compound; method; remark; result
LaPd3(111) on SnS(100); r²SCAN+rVV10 with HSE06 band edges; this method failed a lab check: a barrier's change between two metals on one substrate; "n-type barrier height 0.527 eV; p-type barrier height 0.702 eV"
YSi(010)/Au(111) junction; r²SCAN+rVV10; -; "interfacial work of separation 2.39 J m⁻²; shortest distance across the interface 2.48 Å; Φ(YSi) − Φ(Au) -2.70 eV"
P63/mmc Zr(0001) on Pm-3m FeCo(110); r²SCAN+rVV10; -; "interfacial work of separation 4.34 J m⁻²; shortest distance across the interface 2.49 Å; Φ(Zr) − Φ(FeCo) -0.634 eV"
monolayer SnS on TiN(100); r²SCAN+rVV10 with HSE06 band edges; this method failed a lab check: a barrier's change between two contacts, against spectra; "n-type barrier height 0.248 eV; p-type barrier height 1.89 eV"
PbS(100)/VFeSb(100) interface; r²SCAN+rVV10 with HSE06 band edges; -; "valence band discontinuity ΔEv (positive if higher in PbS) 0.170 eV; conduction band discontinuity ΔEc (positive if higher in PbS) -0.832 eV"
Lu contact on Ge(001); r2SCAN; -; energy per unit interface area -3.52 J m⁻²
amorphous Si0.8Al0.2O1.9/GaN interface; dielectric-dependent PBE0; a learned potential made the glass; calculated insulator bandgap Eg 8.98 eV
K2S(111)/FeAs2(010) junction; r²SCAN+rVV10; -; "interfacial work of separation 0.296 J m⁻²; shortest distance across the interface 3.37 Å; interfacial dipole energy -1.98 eV"
F-43m CdS(111)A on I222 Ag2BaSnSe4(010); r²SCAN+rVV10 with HSE06 band edges; -; "valence band discontinuity ΔEv (positive if higher in CdS) -1.95 eV; conduction band discontinuity ΔEc (positive if higher in CdS) -0.713 eV"
amorphous HfSiO4 with an Al3Co metal gate; r²SCAN with HSE06 band edges; "a learned potential made the glass; doubtful"; p-type barrier height 4.75 eV
BaNb7O9(001) on AlN(10-10); r²SCAN+rVV10 with HSE06 band edges; this method failed a lab check: a barrier's change between two metals on one substrate; "n-type barrier height 3.11 eV; p-type barrier height 2.53 eV"
MoTe2 monolayer on a TiN(110) electrode; r²SCAN+rVV10; -; "work of separation without relaxation 1.15 J m⁻²; equilibrium interlayer distance deq 2.63 Å; work function Φ of the contact 3.07 eV; vacuum level (VL) shift due to the added sheet 0.958 eV"